Calculated properties

[PBEsol] O4 Sc1 V1 (space group P2/c, no. 13), at 3 GPa: static ε_r = 29.3
[PBEsol] Ba1 Ca1 Te2 (space group R3m, no. 160), on the lattice of BaSrTe2: static ε_r = 13.9
[r2SCAN+D3(BJ)] O7 Si2 Sr1 Zr1 (space group Cmcm, no. 63): static ε_r = 9.6
[PBEsol] Mg1 O6 Si1 Y2 (space group I4/m, no. 87), on the lattice of MgLa2SiO6: static ε_r = 62.6